DFT (PBEsol) predicts that Ge incorporated on the Ni sublattice in δ-Al3Ni2 in P-3m1 (1 in every 12 substituted) has an energy of substitution of 1.9 eV. mBEEF predicts that Au incorporated on the Rh sublattice (site 2 of 2) in NbRh in P2/m (1 in every 12 substituted) (remark: doubtful: it includes the strain energy of another functional's geometry) has an energy of substitution of 0.3 eV. BEEF-vdW gives Ga incorporated on the B sublattice in LaNi4B in P6/mmm (1 in every 6 substituted) (remark: doubtful: it includes the strain energy of another functional's geometry) an energy of substitution of 1.0 eV. HSE06 hybrid DFT predicts that Au incorporated on the Mg sublattice (13-fold site) in Mg6RhAg in C2/m (1 in every 24 substituted) has an energy of substitution of -0.3 eV. r2SCAN+SOC gives Mg incorporated on the Zn sublattice in Ca2Zn3Al in P63/mmc (1 in every 18 substituted) (remark: doubtful: it includes the strain energy of another functional's geometry) an energy of substitution of 0.4 eV. DFT (PBEsol) gives Pt substituting for Ni in FeNiAs in P-62m (1 in 9) (remark: not the ground state) an energy of substitution of 0.9 eV. HSE06 hybrid DFT gives Al incorporated on the Si sublattice in ZrCoSi in Pnma (1 in every 8 substituted) an energy of substitution of 1.3 eV. r2SCAN-L predicts that Hf incorporated on the Ti sublattice in TiRhAs in Pnma (1 in every 8 substituted) (remark: doubtful: it includes the strain energy of another functional's geometry) has an energy of substitution of -0.2 eV.